compound & symmetry & system & method & remark & E$_{vac}$ − E$_{VBM}$ [eV] \\
\hline
NaTaO3 & R3c & (11-20) surface, 8.2 Å film & PBEsol & - & 6.5 \\
Si4H & - & sheet, with Br for the outermost H & optB86b-vdW & - & 5.5 \\
(110)-oriented LiBiI$_4$ surface & Imma & 12.5 Å film & HSE06 & - & 6.9 \\
arsenic(III) sulfide (As$_2$S$_3$) & - & neutral S vacancy defect (site 1 of 2) in a sheet, 30-atom cell & PBE & - & 5.2 \\
ordered TiS$_{1.5}$Se$_{0.5}$ & Cm & nanosheet, 3 layers & LDA & doubtful & 6.0 \\
(11$\bar{2}$0)-oriented MgSnSSe surface & R3m & 7.8 Å film & LDA & - & 4.9 \\
(11$\bar{2}$0)-oriented Li$_2$FCl surface & P3m1 & 10.7 Å film & PBE & - & 7.3 \\
(100)-oriented alpha-cristobalite-like carbon dioxide surface & P4$_1$2$_1$2 & 6.1 Å film & HSE06@PBE & - & 10.8 \\